Calculated properties

MgMoTi₂ (No. 123) / GGA-PBEsol / lattice constant a 3.214 angstrom / c 6.691 angstrom / density ρ 5.189 g/cc / mean nearest-neighbour (NN) spacing 2.749 angstrom
BiGaO₆Se (No. 149) / RPA@r²SCAN / E_form -1.28 eV atom⁻¹
ordered In₀.₂₅Al₀.₅Ga₀.₂₅P (No. 25) / HSE / calculated band-gap energy 2.22 eV
AgCa₂ (No. 139) / r²SCAN / electrical resistivity at 300 K 12.8 uOhm cm
ordered Mg₀.₈Zn₀.₂Se₀.₄Te₀.₆ (No. 160) / r²SCAN / lowest optical phonon frequency at Γ (imaginary shown as negative) 27.49 cm-1
VMoN (Imma) / GGA-PBEsol / V/N 11.0 Å³ per atom
CaPt₂Zn₃ (No. 191) / LDA / V/N 16.4 Å³ per atom
Al4NAs3 (Amm2), +1% biaxial strain in the (010) plane / r²SCAN / V/N 19.4 Å³ per atom